Calculated properties

- Na<sub>3</sub>Mg(CO<sub>3</sub>)(PO<sub>4</sub>) (space group P2<sub>1</sub>/m): r2SCAN energy separation ΔE to the next valence band 0.00 eV
- C3H6N8Na2O4 (space group P-1): r2SCAN+rVV10 energy separation ΔE to the next valence band 0.00 eV
- CuSiAsS (space group R3m): r2SCAN energy separation ΔE to the next valence band 0.00 eV
- CaSc<sub>2</sub>Se<sub>4</sub> (space group Cmcm): r2SCAN energy separation ΔE to the next valence band 0.09 eV
- Ag<sub>2</sub>NCl<sub>3</sub> (space group C2/m): r2SCAN+rVV10 energy separation ΔE to the next valence band 0.07 eV
- RbKMg<sub>2</sub>As<sub>2</sub> (space group P4mm): r2SCAN+rVV10 energy separation ΔE to the next valence band 0.00 eV
- Sr<sub>3</sub>Ga<sub>2</sub>ZrO<sub>8</sub> (space group P-3m1): r2SCAN energy separation ΔE to the next valence band 0.00 eV
- germanium monosulfide (space group P2<sub>1</sub>/m): r2SCAN+rVV10 energy separation ΔE to the next valence band 1.59 eV
- Ba<sub>4</sub>P<sub>2</sub>Se (space group I4<sub>1</sub>/amd): r2SCAN+rVV10 energy separation ΔE to the next valence band 0.27 eV
- KTP-type thallium titanyl phosphate: r2SCAN energy separation ΔE to the next valence band 0.00 eV
- BeGa2S4 (space group I-42m): r2SCAN energy separation ΔE to the next valence band 0.00 eV
- Cs<sub>2</sub>PdH<sub>2</sub> (space group Pnnm): r2SCAN+rVV10 energy separation ΔE to the next valence band 0.02 eV